Compound & Space group & Functional & Result \\
\hline
rhombohedral Hg2 Pd1 Zn2 & R$\bar{3}$m & r²SCAN & reflectivity R(λ = 589 nm) 61.81 %; index of refraction at 589 nm 2.378; optical constant k at λ = 589 nm 3.674 \\
monoclinic Cs1 Li1 O2 & C2/c & r²SCAN & hole effective mass (harmonic mean over directions) 2.454 mₑ \\